First-principles data

1. NiCs2H4 (space group I4/mmm, no. 139): r²SCAN + spin-orbit coupling SOC-induced valence-band spin splitting 0.00 meV, spin-splitting coefficient αVB 0.00 eV Å, conduction-band spin splitting Δc 0.00 meV, coefficient α of the linear-in-k spin splitting in the conduction band 0.00 eV Å